When Na2Be3Al2F14 (P1) is calculated with r2SCAN+rVV10, the atomic volume is 13 Å³ per atom.